Computed values

* Hf4VN4 (I4/m): HSE06 density of states N(E) averaged over approximately E_F ± 0.2 eV 0.258 states/eV per atom
* monoclinic RbTlCdSe2 (C2/m), (0 1 0) slab, 4.4 Å film: HSE06 computed direct gap E_g,dir 2.712 eV
* Ti4InGeC2 (P-6m2), (11-20) surface, 7.7 Å film: HISS (remark: doubtful: it includes the strain energy of another functional's geometry) surface energy per unit area 2.5 J/m²
* tetragonal W8Cr (I4/mmm): r2SCAN density of states N(E) averaged over approximately E_F ± 0.4 eV 0.468 states/eV per atom
* tetragonal Mo10CuRhAl4 (I-42m): PBEsol formation energy from the elements -0.1 eV per atom
* ScPtZn (P31m), neutral C interstitial, 27-atom cell: r2SCAN+D3(BJ) density of states N(E) averaged over approximately E_F ± 0.4 eV 0.554 states/eV per atom
* cubic MoCo2Al (Fm-3m): BEEF-vdW density of states N(E) averaged over approximately E_F ± 0.4 eV 0.831 states/eV per atom, spin polarisation in the vicinity of the Fermi level 26.53 %, highest spin magnetic moment among all atomic sites 1.209 μ_B
* tetragonal MgMoPt6 (P4/mmm), neutral missing platinum atom (next to 4 Mo and 8 Pt), 32-atom cell, from the pure elements: LDA defect formation energy 1.9 eV
* Rb2CuTaSe4 (P-1), Zn substituting for Cu, 1 in 4: r2SCAN substitution energy 1.0 eV
* trigonal Ru2Cu7Al3 (P3m1): r2SCAN density of states N(E) averaged over approximately E_F ± 0.4 eV 0.461 states/eV per atom
* trigonal BaAl2Ti2O8 (P-3), (10-11) slab, 8.2 Å film: r2SCAN+D3(BJ) electron affinity χ 2.0 eV
* monoclinic YAu3Ga2 (C2/m), (1 1 0) slab, 8.5 Å film: HSE06 E_vac − E_F 3.9 eV
* orthorhombic Co2Pt6Ni (Fmmm): r2SCAN volume 14 Å^3/atom
* scheelite-type SrWO4, substitutional hafnium impurity at the tungsten site, 25% Hf: PBEsol total spin magnetic moment of the cell 2 μ_B
* monoclinic BaIr2Ga5 (C2/m): BLYP density of states N(E) averaged over approximately E_F ± 0.4 eV 0.441 states/eV per atom
* tetragonal FePtPdCu (I-4m2), substitutional silver impurity at the palladium site, 1 in 8: MS-PBEl density of states N(E) averaged over approximately E_F ± 0.4 eV 0.455 states/eV per atom, spin polarisation in the vicinity of the Fermi level -39.02 %, total spin magnetic moment of the cell 31.15 μ_B, highest spin magnetic moment among all atomic sites 3.328 μ_B
* orthorhombic KSrNb2O6 (Cmmm): BEEF-vdW density of states N(E) averaged over approximately E_F ± 0.4 eV 0.189 states/eV per atom
* Ga6As5Sb (Pm): HSE06 computed maximum bandgap in the neighbourhood of the Fermi energy 0.744 eV, computed HOMO-LUMO gap 0.744 eV
* monoclinic Hf2ZrTaS8 (P2/m), neutral missing sulfur atom (site 4 of 4), 24-atom cell, from the pure elements: rVV10 defect formation energy 3.4 eV
* orthorhombic SnSeTe (Pnma), substitutional antimony impurity at the tin site, 1 in 8: PBEsol density of states N(E) averaged over approximately E_F ± 0.4 eV 0.351 states/eV per atom
* tetragonal MgSc2RuC (P4/mmm), neutral missing magnesium atom, 30-atom cell, from the pure elements: r2SCAN+SOC (remark: doubtful: it includes the strain energy of another functional's geometry) defect formation energy 1.3 eV
* Y6NiBr10 (P-1), (010) surface, 8.1 Å film: PBEsol computed E_g 0.5 eV
* orthorhombic LaFeO3: PBEsol+DMFT long-time d-shell moment in the paramagnet (maximum over sites) 4.651 μ_B, largest instantaneous d-shell moment m_inst 4.682 μ_B
* monoclinic NaLiZnO2 (C2/m), (1 0 0) slab, 15.8 Å film: SCAN+rVV10 (remark: doubtful: it includes the strain energy of another functional's geometry) surface energy per unit area 0.7 J/m²